Calculated properties

rev-vdW-DF2 gives CHOH adsorbed on (111)-oriented iridium after prior adsorption of 1.9 C₅H₅ groups per nm² (1.61 nm² cell) (remark: the layer has a lower arrangement that the search missed) a net Bader charge on the adsorbate of 0.03 e, a work function change on adsorption of 0.02 eV and a highest harmonic wavenumber of the adsorbate of 3058 cm-1.
rev-vdW-DF2 gives Rh(hfac)(CO)2 adsorbed on Rh(111) precovered with 10.2 Si per nm² (1.57 nm² cell, hfac: hexafluoroacetylacetonate) (remark: the surface itself rearranges) a net Bader charge on the adsorbate of -2.21 e, a work function change on adsorption of -0.05 eV and a highest harmonic wavenumber of the adsorbate of 3098 cm-1.
r²SCAN+rVV10 predicts that MoO2Cl2 on the hydroxylated MgO(111) surface (bridging OH, 13.1 per nm²) (coverage 1.09 per nm², intact) (remark: a bond of the surface opens) has a net Bader charge on the adsorbate of -0.23 e and a vacuum level shift on adsorption of 2.66 eV.
rev-vdW-DF2 gives atomic H adsorbed on Al-terminated γ-TiAl(110) precovered with 17.5 Al per nm² (1.37 nm² cell) a net Bader charge on the adsorbate of -0.81 e, a work function change on adsorption of -0.05 eV and a highest harmonic wavenumber of the adsorbate of 969 cm-1.
rev-vdW-DF2 predicts that RuO4 adsorbed on Ru/Si-terminated CsCl-type RuSi(110) precovered with 16.5 Ru per nm² (0.97 nm² cell) (remark: the surface itself rearranges; it may split as it lands) has a net Bader charge on the adsorbate of -1.94 e, a work function change on adsorption of 0.45 eV and a highest harmonic wavenumber of the adsorbate of 653 cm-1.
rev-vdW-DF2 predicts that adsorbed CH3 on Al-terminated RuAl(100) carrying 22.3 pre-adsorbed Ru per nm² (1.07 nm² cell) (remark: the surface itself rearranges; the layer rearranges into a lower form than its reference; the layer is metastable) has a net Bader charge on the adsorbate of -0.27 e, a work function change on adsorption of -0.21 eV and a highest harmonic wavenumber of the adsorbate of 3002 cm-1.
rev-vdW-DF2 gives ScI3 adsorbed on the mixed aluminum/scandium-terminated (111) face of Al3Sc already covered with 5.2 C2H5 species per square nanometer (1.16 nm² cell) a net Bader charge on the adsorbate of -0.07 e, a work function change on adsorption of 1.63 eV and a highest harmonic wavenumber of the adsorbate of 286 cm-1.
rev-vdW-DF2 predicts that N(CH3)2 adsorbed on Co/Si-terminated CoSi(100) precovered with 12.8 Si per nm² (1.17 nm² cell) has a net Bader charge on the adsorbate of -0.78 e, a work function change on adsorption of -0.75 eV and a highest harmonic wavenumber of the adsorbate of 3023 cm-1.
rev-vdW-DF2 gives SiH3 adsorbed on a Ni/Si-terminated NiSi(111) slab already carrying 1.3 iPr-amd per nm² (1.54 nm² cell, iPr-amd: N,N'-diisopropylacetamidinate) a net Bader charge on the adsorbate of -0.08 e, a work function change on adsorption of 0.08 eV and a highest harmonic wavenumber of the adsorbate of 2118 cm-1.
rev-vdW-DF2 predicts that adsorbed SiH2I2 on Si-terminated NiSi2(111) carrying 8.7 pre-adsorbed Cl per nm² (1.15 nm² cell) (remark: the surface itself rearranges) has a net Bader charge on the adsorbate of 0.04 e, a work function change on adsorption of 0.00 eV and a highest harmonic wavenumber of the adsorbate of 2204 cm-1.
r²SCAN+rVV10 gives Ti(OiPr)4 adsorbed on bare Cu2O(111) (coverage 0.81 per nm², intact) a net Bader charge on the adsorbate of -0.05 e and a vacuum level shift on adsorption of -0.90 eV.
r²SCAN+rVV10 predicts that SiH2(NEt2)2 adsorbed on Si(111), with one Cl on each top Si atom (coverage 0.65 per nm², intact) (remark: the gap nearly closes, so it's sensitive to the cell and method) has a net Bader charge on the adsorbate of 0.01 e and a vacuum level shift on adsorption of 0.24 eV.
r²SCAN+rVV10 gives SiMe3Cl adsorbed on TiN(111), with a full layer of F in the places of the next N (coverage 1.08 per nm², intact) (remark: an idealized termination; at best metastable, as a reacted form is lower in r2SCAN+rVV10) a net Bader charge on the adsorbate of 0.02 e and a work function change on adsorption of -0.34 eV.
r²SCAN+rVV10 predicts that CoCp2 adsorbed on bare GaAs(110) (coverage 0.74 per nm², intact) has a net Bader charge on the adsorbate of 0.17 e, a vacuum level shift on adsorption of -1.18 eV and a magnitude of the adsorbate's Hirshfeld spin moment of 0.87 μB.
r²SCAN+rVV10 predicts that SiHMe3 adsorbed on hydroxylated β-Ga2O3(010), with 5.8 terminal OH and 5.8 bridging OH per nm² (coverage 0.73 per nm², intact) has a net Bader charge on the adsorbate of 0.05 e and a vacuum level shift on adsorption of -0.30 eV.
rev-vdW-DF2 predicts that SiH2Cl adsorbed on the F-precovered (16.9 nm⁻²), Si-terminated (112) surface of tetragonal MoSi2 (1.24 nm² cell) (remark: the surface itself rearranges; the layer rearranges into a higher form than its reference, and a lower one may exist; the layer has a lower arrangement that the search missed; may include a further rebuilding of the surface) has a net Bader charge on the adsorbate of 0.34 e, a work function change on adsorption of -0.31 eV and a highest harmonic wavenumber of the adsorbate of 2193 cm-1.
r²SCAN+rVV10 predicts that C2H4 adsorbed on W(110), with half a layer of O in threefold hollows (2×1) (coverage 0.88 per nm², intact) has a net Bader charge on the adsorbate of -0.59 e and a work function change on adsorption of -0.35 eV.
rev-vdW-DF2 predicts that CH3CH2O adsorbed on Mo(110) with a precoverage of 1.7 C6H6 nm⁻² (1.75 nm² cell) has a net Bader charge on the adsorbate of -0.65 e, a work function change on adsorption of -0.19 eV and a highest harmonic wavenumber of the adsorbate of 3006 cm-1.
rev-vdW-DF2 predicts that Al(C2H5)(hfac) adsorbed on Al/Cu-terminated θ-CuAl2(101) (hfac: hexafluoroacetylacetonate) has a net Bader charge on the adsorbate of -1.14 e, a work function change on adsorption (one adsorbate per 1.88 nm²) of 0.14 eV and a highest harmonic wavenumber of the adsorbate of 3100 cm-1.
rev-vdW-DF2 predicts that atomic H adsorbed on Si-terminated C54-TiSi2(111) precovered with 13.2 H per nm² (1.82 nm² cell) (remark: the surface itself rearranges; the layer rearranges into a lower form than its reference; the layer has a lower arrangement that the search missed; the search may have missed a lower arrangement of the layer; may include a further rebuilding of the surface) has a net Bader charge on the adsorbate of -0.63 e, a work function change on adsorption of 0.07 eV and a highest harmonic wavenumber of the adsorbate of 1988 cm-1.
rev-vdW-DF2 predicts that CH3C(O)CHC(CH2)O on the Al/Cu-terminated η2-CuAl(001) surface, with a the longest and b the shortest cell axis has a net Bader charge on the adsorbate of -1.73 e, a work function change on adsorption (one adsorbate per 1.23 nm²) of -0.27 eV and a highest harmonic wavenumber of the adsorbate of 3098 cm-1.
rev-vdW-DF2 predicts that atomic Cl adsorbed on Si-terminated tetragonal WSi2(112) precovered with 9.6 CO per nm² (1.24 nm² cell) (remark: the surface itself rearranges; the layer rearranges into a lower form than its reference; the layer has a lower arrangement that the search missed; the search may have missed a lower arrangement of the layer; may include a further rebuilding of the surface; the layer is metastable) has a net Bader charge on the adsorbate of -0.71 e, a work function change on adsorption of -0.05 eV and a highest harmonic wavenumber of the adsorbate of 327 cm-1.
rev-vdW-DF2 predicts that Al(CH3CH(CH2)CH3)2 adsorbed on Al-terminated Ni2Al3(10-11) has a net Bader charge on the adsorbate of -0.45 e, a work function change on adsorption (one adsorbate per 1.21 nm²) of -0.22 eV and a highest harmonic wavenumber of the adsorbate of 2997 cm-1.
r²SCAN+rVV10 predicts that octafluorocyclobutane adsorbed on bare monoclinic HfO2(001) (coverage 0.95 per nm², intact) (remark: the surface is metastable, as it has a lower form; a bond of the surface opens) has a net Bader charge on the adsorbate of -0.02 e and a vacuum level shift on adsorption of -0.68 eV.